| Crystal | System | Theory | Remark | Result |
|---|---|---|---|---|
| vacuum-separated HfO$_{2}$ (011) slab containing 12 cation planes and constructed from the non-centrosymmetric orthorhombic structure (space group Pca2_1) | polar axis c, with 3 H2O taken up on each face and 1 × (H⁺ taken off on the positive face and H⁺ added on the negative face) per 37 Å² cell | r²SCAN+rVV10 | not checked against measurements | d_1,2 (cation layers numbered from the P+ surface) 1.669 angstrom; d_2,3 (cation layers numbered from the P+ surface) 1.826 angstrom; d_3,4 (cation layers numbered from the P+ surface) 1.759 angstrom; d_4,5 (cation layers numbered from the P+ surface) 1.782 angstrom; d_5,6 (cation layers numbered from the P+ surface) 1.771 angstrom; d_6,7 (cation layers numbered from the P+ surface) 1.779 angstrom |
| freestanding (001) film of orthorhombic TiO$_{2}$ (brookite, space group Pbca) with a thickness of 6 cation layers | indexed on a 9.2 × 5.4 × 5.1 Å cell, with 1 × (O replaced by 2 F) on each face per 50 Å² cell | r²SCAN+rVV10 | not checked against measurements | distance between cation planes 1 and 2, counting inward from the surface (average of top and bottom faces) 2.541 angstrom; distance between cation planes 2 and 3, counting inward from the surface (average of top and bottom faces) 2.583 angstrom; distance between cation planes 3 and 4, counting inward from the surface (average of top and bottom faces) 2.547 angstrom |
| T-phase (P42/nmc) ZrO$_{2}$ (001) film with 6 layers of metal ions and vacuum on both sides | indexed on a 3.6 × 3.6 × 5.2 Å cell, with 1 × (O replaced by 2 F) on each face per 26 Å² cell | r²SCAN+rVV10 | not checked against measurements; the film left that phase as it relaxed, and what it became depends on the search | distance between cation planes 1 and 2, counting inward from the surface (average of top and bottom faces) 2.644 angstrom; distance between cation planes 2 and 3, counting inward from the surface (average of top and bottom faces) 2.640 angstrom; distance between cation planes 3 and 4, counting inward from the surface (average of top and bottom faces) 2.638 angstrom |
| free-standing α-Al$_{2}$O$_{3}$(11$\bar{2}$0) thin film (corundum, R$\bar{3}$c, 6 cation layers) | indexed on a 4.8 × 4.8 × 13.0 Å cell, at -2% biaxial strain, bare | r²SCAN+rVV10 | not checked against measurements | distance between cation planes 1 and 2, counting inward from the surface (average of top and bottom faces) 2.558 angstrom; distance between cation planes 2 and 3, counting inward from the surface (average of top and bottom faces) 2.417 angstrom; distance between cation planes 3 and 4, counting inward from the surface (average of top and bottom faces) 2.400 angstrom |
| free-standing Hf$_{0.5}$Zr$_{0.5}$O$_{2}$ slab (parent phase: monoclinic P21/c, orientation: (100), cation layers: 6) | Hf and Zr in alternate planes, in-plane lattice relaxed, with areas as cut, bare | r²SCAN+rVV10 | not checked against measurements | distance between cation planes 1 and 2, counting inward from the surface (average of top and bottom faces) 2.207 angstrom; distance between cation planes 2 and 3, counting inward from the surface (average of top and bottom faces) 2.801 angstrom; distance between cation planes 3 and 4, counting inward from the surface (average of top and bottom faces) 2.249 angstrom |
| free-standing (100) film of 5 cation layers cut from body-centred tetragonal (P42/mnm) GaN | indexed on a 5.5 × 5.5 × 3.2 Å cell, bare | r²SCAN+rVV10 | not checked against measurements | distance between cation planes 1 and 2, counting inward from the surface (average of top and bottom faces) 2.617 angstrom; distance between cation planes 2 and 3, counting inward from the surface (average of top and bottom faces) 2.706 angstrom |
| a free-standing (110) film of 4 cation layers cut from rutile (P42/mnm) SnO2 | 2×1 cell, with 2 × (O replaced by 2 F) on each face per 43 Å² cell | r²SCAN+rVV10 | not checked against measurements | distance between cation planes 1 and 2, counting inward from the surface (average of top and bottom faces) 3.350 angstrom; distance between cation planes 2 and 3, counting inward from the surface (average of top and bottom faces) 3.358 angstrom |